Computed values

Within r2SCAN, Ba2Sc2Se5 [#12] is found to have a calculated density of 4.99 g/cc, a ΔE vs. competing phases of 79 meV/atom and a cohesive energy (E_coh) of 4.86 eV atom⁻¹.